r²SCAN run on high-pressure orthorhombic FeP4 finished: E_f = -0.3 eV/atom
r²SCAN+D4 run on Sc2C [P-3m1] finished: E_f = -0.6 eV/atom
r²SCAN run on ZrMn6Ga2Sn4 [P6/mmm, hexagonal] finished: total magnetic moment per atom = 1.6 μ_B/atom
r²SCAN run on Ba5SiI4(121) slab [I4/m, tetragonal] finished: work function Φ = 2.4 eV